Simulation summary

Compound & Case & Method & Result \\
\hline
product complex of the gas-phase reaction Si(CH3)3(N(CH3)2) + Si(OH)3(Si(OH)3) → Si(CH3)3(Si(OH)3) + Si(OH)3(N(CH3)2) & singlet; second reactant: a molecular model of an oxygen vacancy, which is an Si-Si bond; surface modeled: silica & ωB97X-D3(BJ) & entropy at 298 K and 1 bar relative to the separated reactants -192.6 J/(mol K); total Hirshfeld charge on the first reactant's atoms 0.02 e \\
product complex of the gas-phase reaction Hf(CH3O)(MeCp)2(CH3) + Si(NH2)4 → Hf(CH3O)(MeCp)2(NH2) + Si(CH3)(NH2)3 & singlet; second reactant: a molecular model of an amino group; surface modeled: silicon nitride & ωB97X-D3(BJ) & entropy at 298 K and 1 bar relative to the separated reactants -159.2 J/(mol K); total Hirshfeld charge on the first reactant's atoms 0.12 e \\
product complex for the gas-phase ligand-exchange reaction In(CH$_3$)$_3$ + BCl$_3$ → In(CH$_3$)$_2$Cl + BCl$_2$CH$_3$ & singlet spin state & ωB97X-D3(BJ) & entropy at 298 K and 1 bar relative to the separated reactants -180.8 J/(mol K); In-Cl distance (additional bond between the two reactants) 2.58 Å; In-Cl Mayer bond order (additional bond between the two reactants) 0.43; total Hirshfeld charge on the first reactant's atoms 0.22 e \\
product complex for the gas-phase ligand-exchange reaction NbCl$_5$ + Zn(C$_2$H$_5$)$_2$ → Nb(C$_2$H$_5$)Cl$_4$ + Zn(C$_2$H$_5$)Cl & singlet spin state & ωB97X-D3(BJ) & entropy at 298 K and 1 bar relative to the separated reactants -165.4 J/(mol K); Nb-H distance (additional bond between the two reactants) 2.42 Å; Nb-H Mayer bond order (additional bond between the two reactants) 0.12; Cl-Zn distance (shorter additional bond between the two reactants) 2.47 Å; Cl-Zn Mayer bond order (shorter additional bond between the two reactants) 0.31; Cl-Zn distance (longer additional bond between the two reactants) 2.48 Å \\
the reactant complex of the gas-phase reaction MoOCl4 + SiF(OH)(OSiH3)2 → MoO(OSiF(OSiH3)2)Cl3 + HCl & singlet; second reactant: a molecular model of a silanol beside a fluoride; surface modeled: silica & ωB97X-D3(BJ) & entropy at 298 K and 1 bar relative to the separated reactants -199.6 J/(mol K); total Hirshfeld charge on the first reactant's atoms 0.01 e \\
product complex of the gas-phase ligand exchange Pt(acac)2 + BH3 → PtH(acac) + BH2OC(CH3)(CHC(CH3)(O)) & singlet; acac: acetylacetonate & ωB97X-D3(BJ) & entropy at 298 K and 1 bar relative to the separated reactants -128.8 J/(mol K); Pt-B distance (additional bond between the two reactants) 2.50 Å; Pt-B Mayer bond order (additional bond between the two reactants) 0.33; Pt-H distance (additional bond between the two reactants) 1.67 Å; Pt-H Mayer bond order (additional bond between the two reactants) 0.40; total Hirshfeld charge on the first reactant's atoms 0.10 e \\